H interstitial at the a-SiO2/a-InGaZnO4 interface, structural model 2, 3.5 Å from interface 2 in a-InGaZnO4, bonded to 1 O for q = +1 and to 1 Ga + 1 In for q = -1 by TASK (remark: one site in one model; one charge is only metastable; the glass itself may hold the carrier; not converged with the cell's size; a charge may be bound only by the small cell; the same calculation in HSE06 missed its lab check) → E_t − E_v (0/-1), a-InGaZnO4 -0.11 eV
single oxygen vacancy with an added NH unit near the amorphous Al2O3/amorphous InGaZnO4 heterointerface, d_int = 0.7 Å (in a-InGaZnO4, from interface #2) by DFT-HSE06 (remark: one site in one model; a metastable level; the glass itself may hold the carrier; the passivant doesn't stay bonded at the defect; includes a wider rearrangement of the stack; an unsure charge correction; this method missed its lab check) → E_t − E_v (+4/+3), a-InGaZnO4 0.56 eV, E_t − E_v (+3/+2), a-InGaZnO4 0.55 eV
interstitial H near the interface of amorphous HfO2 on amorphous InGaZnO4, 1.0 Å into the amorphous InGaZnO4 from interface 2, bonded to 1 O at charge +1, bonded to 1 Hf + 2 Zn at charge -1 by HISS (remark: one site in one model; one charge is only metastable; the same calculation in HSE06 missed its lab check) → E_t − E_v (+1/-1), a-InGaZnO4 4.66 eV